First-principles data

At the PBEsol level, Sr2ZnPBi (space group P21/m) shows a formation enthalpy of -0.83 eV/atom. At the r2SCAN level, GaAlPt2 (space group P4/mmm, No. 123) shows a ρ of 13.85 g/cm3, a mean nearest-neighbour (NN) spacing of 2.669 angstrom, an average distance from Al to its 8 nearest neighbors of 2.669 angstrom and an average distance from Ga to its 8 nearest neighbors of 2.669 angstrom. According to HSE06, MgPt5As (space group P4/mmm) has a formation enthalpy of -0.65 eV/atom. At the r2SCAN level, Mg3Zn2O5 (space group Immm) (at 2 GPa) shows a longest Zn bond length in the first coordination shell of 2.143 angstrom and a volumetric change of -1.080 %. At the r2SCAN level, Ni4PdCo (space group P3m1, No. 156) shows a N(E) within ~0.2 eV of E_F of 1.134 states/eV per atom, a spin polarization around the Fermi energy of -72.93 % and a largest atomic spin magnetic moment of 2.018 μ_B. According to LDA, Ca2Sr6N4Se (space group R3m, No. 160) ((0001)-plane biaxial strain: -0.8%) has a calculated direct band gap of 0.299 eV. According to r2SCAN, Cs2GeF2Cl4 (space group I4/mmm) (+3% biaxial strain in the (001) plane, other dimensions held) has a mean nearest-neighbour (NN) spacing of 2.439 angstrom, a smallest first-neighbour distance of germanium of 1.795 angstrom and a longest Ge bond length in the first coordination shell of 1.795 angstrom. At the PET-OMat-S (machine-learned potential) level, Sn2Rh3Y (space group P6mm, No. 183) shows a formation enthalpy of -0.65 eV/atom.